Computed values

Compound & Symmetry & Method & Result \\
\hline
trigonal NaGaS$_2$ & P-3m1 & PET-OMat-S (machine-learned potential) & c$_{44}$ 20.16 GPa; VRH Poisson's ratio 0.293; polycrystalline longitudinal elastic wave velocity v$_l$ 5.066 km s⁻¹; isotropic aggregate V$_S$ 2.740 km s⁻¹; Debye temperature derived from elastic moduli 340.3 K \\
tetragonal LuZrTaO$_6$ & P4$_2$nm & SevenNet-l3i5 (machine-learned potential) & c$_{44}$ 77.74 GPa; VRH Poisson's ratio 0.310 \\
tetragonal AgCa$_2$GaTe$_4$ & I-42m & MACE-MPA-0 (machine-learned potential) & c$_{44}$ 5.73 GPa; VRH Poisson's ratio 0.409; polycrystalline longitudinal elastic wave velocity v$_l$ 3.034 km s⁻¹; isotropic aggregate V$_S$ 1.191 km s⁻¹; Debye temperature derived from elastic moduli 118.9 K \\
tetragonal Pd$_2$InGa & P4/mmm & HSE06 hybrid DFT & c$_{44}$ 51.48 GPa; VRH Poisson's ratio 0.367; polycrystalline longitudinal elastic wave velocity v$_l$ 4.277 km s⁻¹; isotropic aggregate V$_S$ 1.958 km s⁻¹; Debye temperature derived from elastic moduli 260.6 K \\